formula & symmetry & functional & result \\
\hline
Ba3Np2N6 & I4/mmm, No. 139 & r²SCAN & atomic volume 18.7 Å^3/atom \\
MgSb & Pnma, No. 62 & r2SCAN+rVV10 & free-carrier plasma frequency 5.57 eV; root-mean-square Fermi velocity 13.5 ×10⁵ m/s; ρ_0 × λ 23.1 ×10⁻¹⁶ Ω m²; ħω_p,min 0.89 eV; Drude plasma energy (maximum over directions) 9.06 eV; ρ_0λ along the best axis 9.77 ×10⁻¹⁶ Ω m² \\
YTiCo11 & Imm2, No. 44 & r²SCAN & ΔE_f -0.10 eV atom⁻¹ \\
Hf2TiNi4As4 & Pm, No. 6 & r²SCAN & C46 3.4 GPa \\